Simulation summary

r2SCAN meta-GGA run on SrS3 (P-421m), (100) surface, ending in S over SrS, from the bulk band edges finished: CBM depth below vacuum = 3.95 eV
r2SCAN meta-GGA run on Bi2TiO5 (Pnma), (101) surface, ending in O over Ti and 2 O, from the bulk band edges finished: CBM depth below vacuum = 2.79 eV
HSE06 hybrid DFT run on BaUTiO₆ (P2₁/c, monoclinic), (011) surface plane, outermost layer O, subsurface O and Ba, from the bulk band edges finished: CBM depth below vacuum = 2.83 eV
r2SCAN+rVV10 run on C₂₄H₂₈Nd₂O₂₆ (P-1, triclinic), (001) surface plane, outermost layer O, subsurface H and HO, from the bulk band edges (remark: 4f levels left out) finished: CBM depth below vacuum = 3.38 eV
HSE06 hybrid DFT run on Pr₂O₂Se (praseodymium oxyselenide) (P-3m1, trigonal), (10-10) surface plane, outermost layer a half layer of Se, subsurface PrO, from the bulk band edges (remark: 4f levels left out) finished: CBM depth below vacuum = 2.82 eV
r2SCAN meta-GGA run on Gd₃AlO₆ (Cmc2₁, orthorhombic), (110) surface plane, outermost layer O, subsurface Gd, O and Al, from the bulk band edges finished: CBM depth below vacuum = 0.84 eV
r2SCAN meta-GGA run on lisiguangite (BiCuPtS₃), (010) surface plane, outermost layer BiCuPtS₃, subsurface BiCuPtS₃, from the bulk band edges finished: CBM depth below vacuum = 4.56 eV
HSE06 hybrid DFT run on NaBa2ReO6 (Fm-3m), (100) surface, ending in NaReO4 over O, from the bulk band edges finished: CBM depth below vacuum = 4.39 eV
HSE06 hybrid DFT run on La(H₂PO₂)₃·H₂O (P-1, triclinic), (1-10) surface plane, outermost layer H, subsurface H₂O, PO, 2 H, O, PO, H, LaP and 2 O, from the bulk band edges finished: CBM depth below vacuum = 0.95 eV
HSE06 hybrid DFT run on Na2S2O7 (P-1), (001) surface, ending in O over 2 O, from the bulk band edges finished: CBM depth below vacuum = 1.45 eV
HSE06 hybrid DFT run on ordered CdTe₀.₂₅Se₀.₇₅ (P-43m, cubic), (210) surface plane, outermost layer a half layer of Se, subsurface Cd, Te (out of TeSe) and Cd, from the bulk band edges finished: CBM depth below vacuum = 5.25 eV
HSE06 hybrid DFT run on LaCoSeO₆ (P312, trigonal), (11-20) surface plane, outermost layer O, subsurface O and O, from the bulk band edges finished: CBM depth below vacuum = 3.16 eV
HSE06 hybrid DFT run on SO3 (P21/c), (10-1) surface, ending in O over S, from the bulk band edges finished: CBM depth below vacuum = 3.12 eV
HSE06 hybrid DFT run on SrMnF4 (I41/a), (001) surface, ending in 2 F over SrMn, from the bulk band edges finished: CBM depth below vacuum = 2.00 eV
r2SCAN meta-GGA run on monoclinic copper(II) fluoride, (11-1) surface plane, outermost layer F, subsurface F and 2 Cu, from the bulk band edges finished: CBM depth below vacuum = 5.89 eV
HSE06 hybrid DFT run on Cu₂HgSiSe₃S (Cm, monoclinic), (010) surface plane, outermost layer Cu, subsurface Se, from the bulk band edges finished: CBM depth below vacuum = 4.87 eV